{"formula": "Zr3NiCu2Al3", "sg": "P31m", "case": "neutral Cu-on-Zr antisite, 27-atom cell, from the pure elements", "xc": "hybrid DFT (HSE06)", "remark": "doubtful: it includes the strain energy of another functional's geometry", "formation energy [eV]": 2.31}
{"formula": "InGa₆P₃As₄", "sg": "No. 160", "case": "neutral arsenic on the phosphorus site (site 2 of 3), 42-atom host supercell, chemical potentials taken from the elemental phases", "xc": "DFT-LDA", "remark": "doubtful: it includes the strain energy of another functional's geometry", "formation energy [eV]": 0.18}
{"formula": "Ti5B2Se", "sg": "I4/mcm", "case": "neutral H interstitial, 32-atom cell, from the pure elements", "xc": "DFT-LDA", "remark": "doubtful: it includes the strain energy of another functional's geometry", "formation energy [eV]": -1.56}
{"formula": "Al₆As₅Sb", "sg": "No. 21", "case": "neutral aluminum vacancy (next to 4 As), 24-atom host supercell, chemical potentials taken from the elemental phases", "xc": "DFT (r2SCAN)", "formation energy [eV]": 4.24}